Computed values

We ran LDA on the point defect Ag_Mg (site 1 of 2) in ordered Mg0.5Cd0.5Te in R3m, #160 (1 out of 8) (remark: doubtful: it includes the strain energy of another functional's geometry) and found that its substitution energy is 2.43 eV. We ran HSEsol on the Au-Cu-Sn compound AuCu4Sn3 in Pmm2, #25 and found that its density of states within about 0.4 eV of the Fermi level is 0.345 states/eV per atom. We ran MACE-MPA-0 (machine-learned potential) on FeGe3 in P-1 and found that its bulk modulus is 72 GPa. We ran HSE06 on the Sr-Rh-Au compound Sr8RhAu2 in C2/m, #12 and found that its density of states within about 0.4 eV of the Fermi level is 0.580 states/eV per atom. We ran HSE06 on Zr substituting for Ta in TaW7 in P4/mmm (1 in 4) and found that its substitution energy is 0.88 eV. When the Sr-Ni-Ag compound Sr3NiAg in C2/m, #12 is calculated with MACE-MPA-0 (machine-learned potential), the bulk modulus is 17 GPa. When vanadium on the S site in GaS (gallium sulfide) in R-3m, #166 (25% V-doped) is calculated with B1WC (remark: doubtful: the moment doesn't fit the electron count, so bands are partly filled on this k-mesh), the calculated gap between filled and empty levels is 0.000 eV, the net spin moment of the cell is 2 μB and the largest spin moment on one atom is 1.753 μB. When the point defect Au_Fe (next to 8 Al and 4 Fe) in Fe-Al compound Fe3Al4 in C2/m, #12 (5.56% Au-doped) is calculated with r²SCAN, the density of states within about 0.4 eV of the Fermi level is 0.383 states/eV per atom, the spin polarisation near the Fermi level is -32.05 %, the net spin moment of the cell is 32.41 μB and the largest spin moment on one atom is 2.294 μB. When Ru2Ni3Al5 in Cmmm is calculated with GGA-PBEsol, the volume is 12.4 Å³ per atom. We ran LDA on the point defect La_Ba in BaCeI4 (barium cerium iodide) in C2/c, #15 (1 out of 4) and found that its density of states within about 0.4 eV of the Fermi level is 1.999 states/eV per atom, its spin polarisation near the Fermi level is 64.95 %, its net spin moment of the cell is 5.675 μB and its largest spin moment on one atom is 1.203 μB. We ran r²SCAN on the (001) facet of Ag-Al compound Ag4Al3 in C2/m, #12 (13.0 Å thick film) and found that its calculated band gap is 0.00 eV. When the (101) surface of Ag2In2Sn in P4/mbm (9.1 Å film) is calculated with GGA-PBEsol (remark: doubtful), the density of states within about 0.2 eV of the Fermi level is 0.424 states/eV per atom. When the (010) surface of CdSnHg2Se4 in Pmn21 (15.0 Å film) is calculated with HSE12s (remark: doubtful: the k-mesh, or the interpolation on it, may be too coarse), the ionization energy is 4.91 eV. We ran GGA-PBEsol on GeNSr2Zn in P2_1/m, #11 and found that its volume is 22.6 Å³ per atom. When O substituting for N in Sr3MgN in Pm-3m (1 in 8) is calculated with GGA-PBEsol (remark: doubtful), the substitution energy is -3.98 eV. We ran GGA-PBEsol on the (110) facet of Pd-Ni-Al compound PdNi2Al3 in P4/mmm, #123 (8.2 Å thick film) and found that its work function is 4.79 eV. When the (010) facet of MnFeB2 (manganese iron boride) in Amm2, #38 (4.3 Å thick film) is calculated with HISS (remark: doubtful: it includes the strain energy of another functional's geometry), the surface energy is 2.80 J/m². When a thin film exposing the (100) face of Au-Cu compound Au5Cu (film thickness ~10 Å) is calculated with r²SCAN, the work function is 4.95 eV. We ran GGA-PBEsol on a neutral Hf-on-Zn antisite (site 1 of 4) in HfTi3Zn8 in P3m1 (36-atom cell, from the pure elements) and found that its formation energy is 1.23 eV. We ran LDA on a (010)-oriented ordered Ge0.5Si0.5O2 surface in Cmmm, #65 (12.3 Å thick film) and found that its calculated band gap is 2.53 eV. When Ti2VN3 (titanium vanadium nitride) in P2_1/m, #11 is calculated with PET-OMAD-S (machine-learned potential) (remark: without LO-TO splitting), the highest zone-center phonon is 610 cm⁻¹. We ran r²SCAN on the neutral point defect V_Te (site 2 of 4) in Mg2Zn5Te7 (magnesium zinc telluride) in Imm2, #44 (28 atoms per supercell) and found that its mean outward shift of the defect site's first shell of neighbours is -0.174 Å and its largest shift of a host atom is 0.856 Å. When an atomically thin sheet of HfS2Se2Zr in P2_1/m, #11 (layer number N = 1) is calculated with r2SCAN+D3(BJ), the electron affinity is 5.12 eV. We ran HSE06 on the (010) surface of Cd2SeTe in Cm (8.9 Å film) and found that its calculated band gap is 2.25 eV. We ran HSE06 on the neutral point defect V_O (site 4 of 4) in BaPbTi2O6 (barium lead titanium oxide) in Amm2, #38 (30 atoms per supercell) and found that its calculated widest gap near the Fermi level is 2.272 eV and its calculated gap between filled and empty levels is 0.748 eV. When ordered ZnTe0.75Se0.25 in I4mm, #107 is calculated with r2SCAN+rVV10+SOC, the electron effective mass is 0.27 electron masses. We ran HSE06 on a sheet of TaMn2S6 in C2/m (2 layers) (remark: doubtful) and found that its work function is 5.40 eV. We ran MGGAC on Pb2CdS3 in Imm2 and found that its calculated widest gap near the Fermi level is 1.214 eV and its calculated gap between filled and empty levels is 1.214 eV. When AgAu3C4N4S4 in P1 is calculated with HSE06, the formation energy is 0.24 eV per atom. We ran mBEEF on BeHg3STe3 in Pm, #6 and found that its formation energy is -0.25 eV per atom. When ordered Ni5Si0.5Ge0.5 in P-1, #2 is calculated with SevenNet-l3i5 (machine-learned potential), the transverse speed of sound in a polycrystal is 2.671 km/s and the elastic Debye temperature is 402.9 K. When the neutral point defect Pd_i in Zr2Pt3PdSi4 (zirconium platinum palladium silicide) in P-4m2, #115 (40-atom host supercell, chemical potentials taken from the elemental phases) is calculated with r²SCAN, the formation energy is 2.28 eV.